With optB88-vdW, we obtain for Pd2Cu13 (space group P-1, triclinic) a near-Fermi-level density of states (DOS, window half-width ≈ 0.4 eV) of 0.300 states/eV per atom.
Calculations on a Cl dopant on a Se site (Cl_{Se}) in HfGeSe (space group P4/nmm, tetragonal) (site fraction 1/16) with r²SCAN (remark: doubtful) yield a ΔE_sub of 0.51 eV.
Calculations on HfTaSi (space group P4/nmm, tetragonal) with GGA-PBEsol yield a formation energy per atom of -0.70 eV/atom.
With PET-OMat-S+D3(BJ) (machine-learned potential), we obtain for Ga4Al2In2TeSe3S4 (space group Cm) a GH of 19.24 GPa, a Young's modulus (Voigt–Reuss–Hill average) of 48.15 GPa, a maximum phonon frequency at Γ (simulation cell) of 410.4 1/cm, an energy of mixing ΔE_mix (reference states: Ga2AlInSe2S2 and Ga2AlInTe2S2, both in space group P3m1) of 1.947 meV per atom and an isotropic Poisson ratio (VRH) of 0.251.
Calculations on a neutral Pd-site vacancy (V_{Pd}) in Ca2RhPdN (space group P4/mmm, tetragonal) (40-atom supercell, elemental reference states) with PET-OMat-S (machine-learned potential) yield an energy of formation of 0.54 eV.
Calculations on a Bi dopant on a Ge site (Bi_{Ge}) (site 1 of 3) in Ba2MgAu3Ge4 (space group P-4m2, tetragonal) (site fraction 1/16) with r²SCAN+D3(BJ)-ATM+SOC (remark: doubtful: it includes the strain energy of another functional's geometry) yield a ΔE_sub of 0.39 eV.
With r²SCAN, we obtain for a Cu dopant on an Ir site (Cu_{Ir}) in IrRh (space group R-3m, rhombohedral) (site fraction 1/16) a cell length a of 2.699 Å, a c of 13.21 Å, an average distance from the dopant site to its 12 nearest neighbors of 2.706 Å and a lattice volume change on a per-atom basis of -0.480 %.
Calculations on a neutral Se-site vacancy (V_{Se}) (site 5 of 8) in SnGe7Se8 (space group Pm, monoclinic) (32 atoms per supercell) with rVV10 yield a mean radial displacement of the defect's first coordination shell (positive outward) of -0.353 Å and a maximum host-atom displacement Δr_max of 0.381 Å.